DFT results

- Ba<sub>2</sub>SrCaO<sub>4</sub> (P2/m): DFT (r2SCAN) crystal density 5.301 g/cm3, average nearest-neighbor distance ⟨d<sub>NN</sub>⟩ 2.579 Å, a-axis length 6.422 Å, b 3.711 Å, c lattice constant 6.491 Å, conventional unit-cell parameter β 109.2 deg
- Pb<sub>2</sub>ZnSn<sub>3</sub>S<sub>6</sub> (C2/m): DFT-PBEsol crystal density 6.109 g/cm3, average nearest-neighbor distance ⟨d<sub>NN</sub>⟩ 2.619 Å, a-axis length 17.84 Å, b 4.069 Å, c lattice constant 8.133 Å, conventional unit-cell parameter β 108.7 deg